formula	case	functional	remark	ΔWF upon coating [eV]
clean Cu(111)	ordered monolayer of C6H6O (R-OH → RO* + ½ H2, R = phenyl), Γ = 4.55 molecules nm⁻², 2/cell	rev-vdW-DF2	this kind of calculation missed its lab check; such changes were mostly too negative	-0.86